With PET-MAD (a learned potential), we obtain for a (11-24) grain boundary in Ru with S for its roomy atom and S for its tight atom a segregation energy per defect of -1.62 eV, a boundary energy of 0.0891 J/m² and an excess volume of 0.848 Å.

With PET-MAD (a learned potential), we obtain for a Σ = 7 (123) CSL boundary in molybdenum (second structure) with interstitial carbon in cavity 1 a segregation energy per defect of -1.59 eV and an excess volume of 0.344 Å.

With PET-MAD (a learned potential), we obtain for a (101̄2) GB in Ru with interstitial C at site 2 and S substituting for Ru at the compressed site a segregation energy per defect of -0.664 eV, a boundary energy of -0.5 J/m² and an excess volume of 0.960 Å.

Calculations on a Σ7(123) grain boundary in Rh with H in hole 1 and H for its roomy atom and P for its tight atom with PET-MAD (a learned potential) yield a segregation energy per defect of -0.668 eV, a boundary energy of 0.0906 J/m² and an excess volume of 0.727 Å.

With r²SCAN (relaxing), we obtain for a Σ17(410) grain boundary in Cu with C in hole 2 and S for its tight atom a segregation energy per defect of -1.01 eV, a boundary energy of -0.219 J/m², an excess volume of 1.01 Å and a specific resistance of 0.6512 fΩ m².

With PET-MAD (a learned potential), we obtain for a Σ17(223) grain boundary in Cu, second form, with Si in hole 1 and Si in hole 2 a segregation energy per defect of -0.0212 eV, a boundary energy of 0.875 J/m² and an excess volume of 1.06 Å.

Calculations on a (101̄2) grain boundary in Ru with a vacancy at the expanded site with PET-MAD (a learned potential) yield a segregation energy per defect of 0.12 eV and an excess volume of 0.868 Å.

With PET-MAD (a learned potential), we obtain for a Σ11(113) grain boundary in Ir with Si for its tight atom a segregation energy per defect of -0.127 eV, a boundary energy of 0.29 J/m² and an excess volume of 1.15 Å.

Calculations on a Σ11(113) grain boundary in Ir with Si in hole 1 and H in hole 2 with PET-MAD (a learned potential) yield a segregation energy per defect of -0.264 eV, a boundary energy of -0.233 J/m² and an excess volume of 1.20 Å.

Calculations on the C-doped Cu Σ9(114) grain boundary (interstitial site 1) with PET-MAD (a learned potential) yield a segregation energy per defect of -0.104 eV, a boundary energy of 0.624 J/m² and an excess volume of 0.440 Å.

Calculations on a Ru (112̄3) grain boundary with co-segregated O (interstitial position 1) and C (interstitial position 2) with PET-MAD (a learned potential) yield a segregation energy per defect of -1.42 eV, a boundary energy of -0.0227 J/m² and an excess volume of 0.532 Å.

With PET-MAD (a learned potential, grain ang: 13, relaxed ang: 8), we obtain for the Rh Σ5(210) GB with S and C interstitials at sites 1 and 2, respectively a segregation energy per defect of -0.954 eV, a boundary energy of -0.505 J/m² and an excess volume of 1.88 Å.

Calculations on the W Σ3(112) grain boundary with Si substituted at the loose site with r²SCAN yield a segregation energy per defect of -0.468 eV, an excess volume of 1.11 Å and a specific resistance of 1.873 fΩ m².

Calculations on a Σ3(112) grain boundary in Mo with C in hole 1 and O for its tight atom with PET-MAD (a learned potential) yield a segregation energy per defect of -1.20 eV and an excess volume of 1.62 Å.

Calculations on a Σ11(113) grain boundary in Rh with P in hole 2 with PET-MAD (a learned potential) yield a segregation energy per defect of -0.926 eV, a boundary energy of -0.808 J/m² and an excess volume of 1.17 Å.

Calculations on a Σ9(114) grain boundary in Co (structure 2) with F at interstitial sites 1 and 3 with PET-OMATPES (a learned potential, grain ang: 16, relaxed ang: 12) yield a segregation energy per defect of -2.12 eV, a boundary energy of -1.41 J/m² and an excess volume of 0.911 Å.